## Ca2AuB (R3m)
HSE06 results
remark: doubtful: it includes the strain energy of another functional's geometry
E_f: -0.07 eV per atom

## CaFe2Si2 (I4/mmm), +1% uniaxial strain along [100]
PBEsol results
remark: without LO-TO splitting
ω_max(Γ): 416 cm-1

## KZn2BS3Cl2 (R32)
PBEsol results
remark: without LO-TO splitting
ω_max(Γ): 860 cm-1

## Ag4Ge2S4TeSe (Cm)
PBEsol results
computed E_g: 0.32 eV

## HgCdS2 (Cm)
HSE06 results
E_f: -0.52 eV per atom

## SrPtZn (P6_3/mmc)
r2SCAN results
remark: without LO-TO splitting
ω_max(Γ): 196 cm-1

## GaAl4As5 (Imm2)
r2SCAN+D4 results
E_f: -0.58 eV per atom

## In2Se (P-3m1)
HSEsol results
computed E_g: 0.00 eV

## Be2Hg2ZnS5 (I-4m2), -3.6% axial strain in the [110] direction
r2SCAN results
average volume per atom: 19.4 Å³/atom

## BaY3Pd (Pm-3m)
r2SCAN results
computed E_g: 0.00 eV

## YAu2Sn (I4/mmm)
r2SCAN-L results
density of states within about 0.2 eV of the Fermi energy: 0.341 states/eV per atom
average Fermi velocity: 9.975 10⁵ m/s

## YZnNiGe2 (I-4m2)
PBEsol results
bulk modulus B_0: 114 GPa

## magnesium metasilicate (MgSiO3) (R32)
MS0 results
CBM effective mass: 0.38 m₀

## MgLi2SnTe4 (I-4), under 1 GPa pressure
DD-r2SCANH results
computed E_g: 2.37 eV

## C3BrN (P2_1/m), under 2 GPa pressure
SCAN+rVV10 results
average volume per atom: 15.9 Å³/atom

## In2Al2As3Sb (R3m)
PET-OMat-S (machine-learned potential) results
c44: 22.32 GPa
ν_VRH: 0.287
empirical Vickers hardness estimate: 3.825 GPa
speed of sound (longitudinal, polycrystalline): 4.256 km s⁻¹
transverse wave speed c_T in a polycrystalline solid: 2.327 km s⁻¹
Debye temperature from elastic wave velocities: 254.5 K